{"formula": "orthorhombic Na2GeSSe2", "sg": "No. 36", "case": "at the lattice parameters of Ag2GeSSe2", "xc": "DFT-PBEsol", "energy at which optical absorption first reaches 10 per micrometre [eV]": 2.197, "power reflection coefficient at 589 nm [%]": 25.89, "optical constant n at 589 nm": 3.047, "k at 589 nm": 0.260, "optical constant n at 193 nm": 2.095, "k at 193 nm": 1.478}
{"formula": "rhombohedral AgBiSe2", "case": "1.5 GPa", "xc": "WC", "energy at which optical absorption first reaches 10 per micrometre [eV]": 1.262, "power reflection coefficient at 589 nm [%]": 65.88, "optical constant n at 589 nm": 6.124, "k at 589 nm": 4.587, "optical constant n at 193 nm": 1.107, "k at 193 nm": 1.431}
{"formula": "Rb2CdGeSe4", "sg": "I-4", "xc": "TPSSh", "energy at which optical absorption first reaches 10 per micrometre [eV]": 3.059, "power reflection coefficient at 589 nm [%]": 17.55, "optical constant n at 589 nm": 2.442, "k at 589 nm": 0.000, "optical constant n at 193 nm": 1.895, "k at 193 nm": 1.522}
{"formula": "orthorhombic Ga4PAsSb2", "sg": "No. 38", "case": "1 GPa", "xc": "hybrid DFT (HSE06)", "energy at which optical absorption first reaches 10 per micrometre [eV]": 2.193, "power reflection coefficient at 589 nm [%]": 34.86, "optical constant n at 589 nm": 3.846, "k at 589 nm": 0.365, "optical constant n at 193 nm": 1.432, "k at 193 nm": 2.731}
{"formula": "Cd5S4Se", "sg": "I4/m", "case": "-2% uniaxial strain along [001]", "xc": "hybrid DFT (HSE06)", "energy at which optical absorption first reaches 10 per micrometre [eV]": 3.218, "power reflection coefficient at 589 nm [%]": 24.59, "optical constant n at 589 nm": 2.967, "k at 589 nm": 0.004, "optical constant n at 193 nm": 1.639, "k at 193 nm": 2.034}
{"formula": "monoclinic In2GeF6", "sg": "No. 12", "case": "at the lattice parameters of In2TiF6", "xc": "hybrid DFT (HSE06)", "energy at which optical absorption first reaches 10 per micrometre [eV]": 3.693, "power reflection coefficient at 589 nm [%]": 10.40, "optical constant n at 589 nm": 1.952, "k at 589 nm": 0.000, "optical constant n at 193 nm": 1.254, "k at 193 nm": 0.778}
{"formula": "trigonal Al6NP4As", "sg": "No. 156", "case": "2 GPa", "xc": "M06-SX", "energy at which optical absorption first reaches 10 per micrometre [eV]": 4.167, "power reflection coefficient at 589 nm [%]": 23.12, "optical constant n at 589 nm": 2.852, "k at 589 nm": 0.037, "optical constant n at 193 nm": 2.236, "k at 193 nm": 3.079}
{"formula": "CdZnSiO4", "sg": "P2/m", "xc": "DFT (r2SCAN)", "energy at which optical absorption first reaches 10 per micrometre [eV]": 3.901, "power reflection coefficient at 589 nm [%]": 12.09, "optical constant n at 589 nm": 2.066, "k at 589 nm": 0.001, "optical constant n at 193 nm": 2.134, "k at 193 nm": 0.502}
{"formula": "orthorhombic B4BiAsSb2", "sg": "No. 38", "case": "+1.6% isotropic strain within the (001) plane", "xc": "HLE17", "energy at which optical absorption first reaches 10 per micrometre [eV]": 2.373, "power reflection coefficient at 589 nm [%]": 36.45, "optical constant n at 589 nm": 4.037, "k at 589 nm": 0.200, "optical constant n at 193 nm": 1.666, "k at 193 nm": 3.077}
{"formula": "rhombohedral calcium aluminum bismuth oxide (Ca2AlBiO6)", "sg": "No. 146", "xc": "hybrid DFT (HSE06)", "energy at which optical absorption first reaches 10 per micrometre [eV]": 3.484, "power reflection coefficient at 589 nm [%]": 14.55, "optical constant n at 589 nm": 2.233, "k at 589 nm": 0.000, "optical constant n at 193 nm": 2.054, "k at 193 nm": 0.183}
{"formula": "Sc4In3N7", "sg": "I4/mmm", "xc": "hybrid DFT (HSE06)", "energy at which optical absorption first reaches 10 per micrometre [eV]": 3.022, "power reflection coefficient at 589 nm [%]": 24.80, "optical constant n at 589 nm": 2.984, "k at 589 nm": 0.021, "optical constant n at 193 nm": 2.455, "k at 193 nm": 1.891}
{"formula": "tetragonal ordered Hf0.25Zr0.75O2", "sg": "No. 89", "xc": "DD-PBE0+SOC", "energy at which optical absorption first reaches 10 per micrometre [eV]": 6.370, "power reflection coefficient at 589 nm [%]": 13.37, "optical constant n at 589 nm": 2.153, "k at 589 nm": 0.000, "optical constant n at 193 nm": 2.991, "k at 193 nm": 0.191}
{"formula": "orthorhombic barium copper selenide (BaCu2Se2)", "sg": "No. 62", "xc": "DFT-PBEsol", "energy at which optical absorption first reaches 10 per micrometre [eV]": 1.758, "power reflection coefficient at 589 nm [%]": 36.27, "optical constant n at 589 nm": 3.848, "k at 589 nm": 0.806, "optical constant n at 193 nm": 2.141, "k at 193 nm": 2.169}
{"formula": "monoclinic K4NaLiB2P4", "sg": "No. 8", "case": "2 GPa", "xc": "hybrid DFT (HSE06)", "energy at which optical absorption first reaches 10 per micrometre [eV]": 3.001, "power reflection coefficient at 589 nm [%]": 18.15, "optical constant n at 589 nm": 2.484, "k at 589 nm": 0.000, "optical constant n at 193 nm": 1.854, "k at 193 nm": 1.220}
{"formula": "tetragonal Al2GeS", "sg": "No. 122", "xc": "DFT (r2SCAN)", "energy at which optical absorption first reaches 10 per micrometre [eV]": 2.464, "power reflection coefficient at 589 nm [%]": 32.77, "optical constant n at 589 nm": 3.676, "k at 589 nm": 0.084, "optical constant n at 193 nm": 1.503, "k at 193 nm": 2.066}
{"formula": "Ni2In-type SrF2", "sg": "P63/mmc", "case": "at 6 GPa", "expt.": "SrF2 (Fm-3m) at ambient pressure: refractive index = 1.429 (at 2000 nm)", "xc": "B3LYP", "energy at which optical absorption first reaches 10 per micrometre [eV]": 9.895, "power reflection coefficient at 589 nm [%]": 4.461, "optical constant n at 589 nm": 1.536, "k at 589 nm": 0.000, "optical constant n at 193 nm": 1.614, "k at 193 nm": 0.000}
{"formula": "ZnGeP2", "sg": "Fdd2", "expt.": "ZnGeP2 (chalcopyrite, I-42d): refractive index = 3.09", "xc": "EV93", "energy at which optical absorption first reaches 10 per micrometre [eV]": 2.308, "power reflection coefficient at 589 nm [%]": 36.81, "optical constant n at 589 nm": 4.080, "k at 589 nm": 0.138, "optical constant n at 193 nm": 1.598, "k at 193 nm": 2.672}
{"formula": "4H-SnS2", "sg": "P63mc", "case": "at 6 GPa", "expt.": "SnS2 (P-3m1) at ambient pressure: refractive index = 2.85 (at 589 nm, middle principal value)", "xc": "TASK", "energy at which optical absorption first reaches 10 per micrometre [eV]": 2.962, "power reflection coefficient at 589 nm [%]": 24.03, "optical constant n at 589 nm": 2.923, "k at 589 nm": 0.002, "optical constant n at 193 nm": 3.203, "k at 193 nm": 1.604}
{"formula": "γ-Si3N4", "sg": "Fd-3m", "case": "-1.5% biaxial strain in the (111) plane", "expt.": "unstrained Si3N4 (amorphous): refractive index = 2.02 (at 633 nm)", "xc": "DFT-PBEsol", "energy at which optical absorption first reaches 10 per micrometre [eV]": 5.842, "power reflection coefficient at 589 nm [%]": 16.34, "optical constant n at 589 nm": 2.357, "k at 589 nm": 0.000, "optical constant n at 193 nm": 3.060, "k at 193 nm": 0.348}
{"formula": "trigonal Na2BeGeAs2", "sg": "No. 156", "xc": "r2SCAN0", "energy at which optical absorption first reaches 10 per micrometre [eV]": 3.001, "power reflection coefficient at 589 nm [%]": 25.33, "optical constant n at 589 nm": 3.026, "k at 589 nm": 0.000, "optical constant n at 193 nm": 2.768, "k at 193 nm": 2.126}
{"formula": "rhombohedral Cd2Zn3S4Te", "sg": "No. 160", "xc": "DFT (r2SCAN)", "energy at which optical absorption first reaches 10 per micrometre [eV]": 3.044, "power reflection coefficient at 589 nm [%]": 21.29, "optical constant n at 589 nm": 2.711, "k at 589 nm": 0.086, "optical constant n at 193 nm": 2.109, "k at 193 nm": 2.017}
{"formula": "tetragonal LiBSe2", "sg": "No. 122", "case": "-1.5% strain along the [001] axis, no transverse cell relaxation", "xc": "DD-r2SCANH", "energy at which optical absorption first reaches 10 per micrometre [eV]": 5.050, "power reflection coefficient at 589 nm [%]": 17.57, "optical constant n at 589 nm": 2.443, "k at 589 nm": 0.000, "optical constant n at 193 nm": 3.123, "k at 193 nm": 1.630}
{"formula": "chalcopyrite-type CuPN2", "case": "[001] axis strained uniaxially by -2.4%", "xc": "DFT-PBEsol", "energy at which optical absorption first reaches 10 per micrometre [eV]": 3.087, "power reflection coefficient at 589 nm [%]": 23.01, "optical constant n at 589 nm": 2.844, "k at 589 nm": 0.024, "optical constant n at 193 nm": 2.261, "k at 193 nm": 0.862}
{"formula": "rhombohedral mercury zinc sulfide (HgZn6S7)", "sg": "No. 160", "xc": "DFT-PBEsol", "energy at which optical absorption first reaches 10 per micrometre [eV]": 2.824, "power reflection coefficient at 589 nm [%]": 23.02, "optical constant n at 589 nm": 2.829, "k at 589 nm": 0.198, "optical constant n at 193 nm": 2.147, "k at 193 nm": 2.322}
{"formula": "rhombohedral SrAsH", "sg": "No. 160", "case": "-0.75% isotropic strain within the (0001) plane", "xc": "B1WC", "energy at which optical absorption first reaches 10 per micrometre [eV]": 2.641, "power reflection coefficient at 589 nm [%]": 22.24, "optical constant n at 589 nm": 2.785, "k at 589 nm": 0.000, "optical constant n at 193 nm": 2.368, "k at 193 nm": 1.442}
{"formula": "Rb2PbCd2Se4", "sg": "C2/m", "case": "at 4 GPa", "xc": "M05", "energy at which optical absorption first reaches 10 per micrometre [eV]": 4.016, "power reflection coefficient at 589 nm [%]": 18.07, "optical constant n at 589 nm": 2.479, "k at 589 nm": 0.000, "optical constant n at 193 nm": 2.289, "k at 193 nm": 1.893}
{"formula": "beta-MoSi2", "case": "[11-20] axis strained uniaxially by -1%", "expt.": "unstrained MoSi2 (C11b, I4/mmm): refractive index = 4.781 (single crystal, at 619.9 nm, along c, ellipsometry)", "xc": "Hartree-Fock", "energy at which optical absorption first reaches 10 per micrometre [eV]": 6.428, "power reflection coefficient at 589 nm [%]": 28.86, "optical constant n at 589 nm": 3.321, "k at 589 nm": 0.000, "optical constant n at 193 nm": 4.844, "k at 193 nm": 0.147}
{"formula": "Rb4Te3Se", "sg": "Pm", "xc": "TASK", "energy at which optical absorption first reaches 10 per micrometre [eV]": 2.332, "power reflection coefficient at 589 nm [%]": 17.48, "optical constant n at 589 nm": 2.437, "k at 589 nm": 0.014, "optical constant n at 193 nm": 2.044, "k at 193 nm": 0.707}
{"formula": "tetragonal ZnSeO4", "sg": "No. 88", "case": "+1.5% strain along the [100] axis, no transverse cell relaxation", "xc": "r2SCAN+D3(BJ)", "energy at which optical absorption first reaches 10 per micrometre [eV]": 4.340, "power reflection coefficient at 589 nm [%]": 11.12, "optical constant n at 589 nm": 2.001, "k at 589 nm": 0.000, "optical constant n at 193 nm": 1.978, "k at 193 nm": 0.536}
{"formula": "trigonal Hf2TiS5Se", "sg": "No. 156", "xc": "N12-SX", "energy at which optical absorption first reaches 10 per micrometre [eV]": 2.131, "power reflection coefficient at 589 nm [%]": 33.38, "optical constant n at 589 nm": 3.678, "k at 589 nm": 0.448, "optical constant n at 193 nm": 2.353, "k at 193 nm": 1.517}
{"formula": "chalcopyrite CuBSe2", "sg": "I-42d", "xc": "DFT-PBEsol", "energy at which optical absorption first reaches 10 per micrometre [eV]": 2.434, "power reflection coefficient at 589 nm [%]": 35.04, "optical constant n at 589 nm": 3.900, "k at 589 nm": 0.069, "optical constant n at 193 nm": 2.568, "k at 193 nm": 2.105}
{"formula": "tetragonal magnesium cadmium zinc oxide (MgCd2Zn2O5)", "sg": "No. 119", "case": "+1.6% isotropic strain within the (001) plane", "xc": "DFT (r2SCAN)", "energy at which optical absorption first reaches 10 per micrometre [eV]": 2.611, "power reflection coefficient at 589 nm [%]": 12.94, "optical constant n at 589 nm": 2.039, "k at 589 nm": 0.364, "optical constant n at 193 nm": 1.917, "k at 193 nm": 0.556}